Calculations on witherite (barium carbonate) (Pnma) with r²SCAN yield an rms vibrational amplitude of Ba in the a direction at 298 K of 0.104 Å, an rms displacement of Ba along the b axis at 298 K of 0.090 Å, a root-mean-square displacement of barium along the c axis at 298 K of 0.093 Å, an rms vibrational amplitude of C in the a direction at 298 K of 0.100 Å, an rms displacement of C along the b axis at 298 K of 0.093 Å and a root-mean-square displacement of carbon along the c axis at 298 K of 0.100 Å.